First-principles data

| formula | symmetry | case | functional | remark | magnetic moment per atom [μ_B/atom] |
|---|---|---|---|---|---|
| Mg4MnSe4Te | I-4 | - | DFT-r2SCAN | - | 0.50 |
| Ba2FeTaO6 (barium iron tantalate) | P4/mmm | -1.6% (001) biaxial strain | BLYP | not the ground state | 0.42 |
| Y2CoNi4Si3 | P-4m2 | +2% uniaxial strain along [100] | TPSS | - | 0.22 |
| Ba2PrRuO6 | I4/mmm | - | HSE12s | - | 0.30 |